| compound | symmetry | theory | formation energy [eV/atom] |
|---|---|---|---|
| SbGa2Al4P7 | Imm2 | PET-OMAD-S (machine-learned potential) | -0.33 |